Simulation summary

cubic PbTiO3(100) on top of rock-salt MgO(100) was studied in r2SCAN+rVV10 with HSE06 band edges, where its valence band offset of PbTiO3 with respect to MgO equals 0.18 eV and its conduction band offset of PbTiO3 with respect to MgO equals -3.80 eV.

Within r2SCAN+rVV10 with HSE06 band edges, TaN(10-11) (P-6m2)/orthorhombic Tl2BeF4(001) (remark: this method failed a lab check: a barrier's change between two metals on one substrate) is found to have a Schottky barrier Φn of 1.63 eV and a Schottky barrier Φp of 3.44 eV.

Within r2SCAN+rVV10 with HSE06 band edges, hexagonal MoN(10-10)/orthorhombic InGaN2(100) [wurtzite (11-20)] (remark: this method failed a lab check: a barrier's change between two metals on one substrate) is found to have a Schottky barrier Φn of -0.37 eV and a Schottky barrier Φp of 1.97 eV.

trigonal CaSb2O6(11-20) on top of rhombohedral CaSnF6(01-12) was studied in r2SCAN+rVV10 with HSE06 band edges, where its valence band offset of CaSb2O6 with respect to CaSnF6 equals 2.01 eV and its conduction band offset of CaSb2O6 with respect to CaSnF6 equals -1.15 eV.

Sc in place of Ni at the interface of NiSi(001) on Si(001) (0.56×10¹⁴ per cm²) was studied in r2SCAN (remark: another sort of site lies lower; a nearly equal site gives another shift; the contact is strongly strained; an idealized interface; this method failed its lab check), where its bulk-to-interface segregation energy ΔE_seg (NiSi bulk reference) equals -2.30 eV.

Within r2SCAN+rVV10, α-SnWO4(010) on rhombohedral RhF3(01-12) is found to have a work of separation of 1.53 J/m2 and a d_min (film–substrate) of 2.16 angstrom.

Within r2SCAN, SiO2(amorphous)/HfO2(largely crystalline) with a layer of 50% Pr–50% Ti mixed oxide containing 3.6×10¹⁴ cations/cm² (remark: a learned potential made the glass; this method failed its lab check) is found to have a ΔVth of -0.266 V, an increase in stack thickness of 1.353 angstrom and a (E − E_crystalline oxide) per cation of -0.273 eV.

Within r2SCAN+rVV10, hexagonal ScB2(11-20) on tetragonal SrMoO4(001) (remark: this method failed a lab check: work of separation) is found to have a work of separation of 1.68 J/m2.

cubic ScPd3(100) on cubic Cu3NbSe4(100) was studied in r2SCAN+rVV10 (remark: this method failed a lab check: work of separation), where its work of separation equals 1.68 J/m2.

Within r2SCAN with HSE06 band edges, a film of Sb on GaAs(110) (remark: this method failed a lab check: a barrier's change between two contacts on one III–V crystal; this method failed a lab check: a barrier's change between two nitrides or other such compounds on Si or Ge) is found to have a Schottky barrier Φn of 0.60 eV and a Schottky barrier Φp of 0.62 eV. Measurements on Sb on GaAs find a Schottky barrier for electrons of 0.86 eV (300 K) and a Schottky barrier for holes of 0.66 eV (p-type, no Ga interlayer).

hexagonal ZrB2(10-11)/rhombohedral AgInO2(01-12) was studied in r2SCAN+rVV10 with HSE06 band edges (remark: this method failed a lab check: a barrier's change between two metals on one substrate), where its Schottky barrier Φn equals 0.21 eV and its Schottky barrier Φp equals 1.41 eV.

bcc W(110)/γ-AgI(110) was studied in r2SCAN+rVV10 with HSE06 band edges (remark: this method failed a lab check: a barrier's change between two metals on one substrate), where its Schottky barrier Φn equals 0.25 eV and its Schottky barrier Φp equals 2.03 eV.